Calculated properties

crystal  symmetry  case  theory  remark  result  measured
HfIn7Bi8  #5  widely separated impurity pair  r2SCAN-L  doubtful: it includes the strain energy of another functional's geometry  interaction energy of the pair (negative for attraction) 0.511 eV  -
CsRbOsO4  #82  (100) face, 16.6 Å thick layer  r²SCAN  -  electron affinity 3.26 eV  -
CuTi4InSe8  #119  neutral Cu-on-Se antisite defect (Cu_Se) (next to 1 Cu and 3 Ti), 28-site supercell, all Δμ = 0 relative to the elemental phases  WC  doubtful: it includes the strain energy of another functional's geometry  formation energy 4.21 eV  -
In4Al3PAs6  #160  neutral In self-interstitial (In_i), periodic cell with 42 atoms  OFR2  doubtful  calculated widest gap near the Fermi level 0.323 eV  -
manganese monoboride (MnB)  #63  (100) face, 5.8 Å thick layer  PBEsol+DMFT  -  calculated band gap 0.00 eV  bulk MnB (Pnma): band gap 0 eV (a metal, no gap)
DyAl2Si2  #164  -  r²SCAN  not the ground state  density of states within about 0.2 eV of the Fermi level 0.837 states/eV per atom; spin polarisation near the Fermi level -79.27 %; largest spin moment on one atom 4.599 μB  -
CsSiP2O7F  #4  P-site Sn (Sn_P) (site 2 of 2), substituted fraction x = 1/8  LDA  -  net spin moment of the cell 0.979 μB; largest spin moment on one atom 0.600 μB  -
La2Ni4GeSi3  #115  neutral Ni vacancy (V_Ni) (site 1 of 3), periodic cell with 30 atoms  GGA-PBEsol  -  density of states within about 0.4 eV of the Fermi level 0.613 states/eV per atom  -
Y4PdCu2Zn  #166  (11-20) face, 9.8 Å thick layer  r²SCAN  -  surface energy 1.15 J/m²  -
SrCuSF  #129  F-site Br (Br_F), substituted fraction x = 1/8  HSE  doubtful: it includes the strain energy of another functional's geometry  substitution energy 4.81 eV  -
La2Sb  I4/mmm  (100) surface, 4.6 Å film  GGA-PBEsol  -  density of states within about 0.2 eV of the Fermi level 1.832 states/eV per atom  -
Sr3Al2As4  C2/c  Ni substituting for Al, 1 in 8  r²SCAN  -  substitution energy 2.19 eV  -
Ca2SnTe3  #164  (11-20) face, 11.1 Å thick layer  LDA  -  ionization energy 4.34 eV  -
K2NH5  #8  -  r²SCAN  -  elastic Debye temperature 250.1 K  -
A15 niobium-tin  #223  Sn-site vanadium, substituted fraction x = 1/8  SCAN+rVV10  -  density of states within about 0.4 eV of the Fermi level 1.008 states/eV per atom  -
Cs2Br2ClF3  #156  -  HSE  -  volume 36.0 Å³ per atom  -